Simulation summary

| formula | symmetry | theory | remark | result |
|---|---|---|---|---|
| LiCdInSe3 | Cm | PBEsol | - | transverse wave speed cT in a polycrystalline solid 1.659 km s⁻¹; Debye temperature (elastic) 186.0 K |
| IrPb | Cmcm | LDA | doubtful: it includes the strain energy of another functional's geometry | formation energy from the elements 0.4 eV/atom |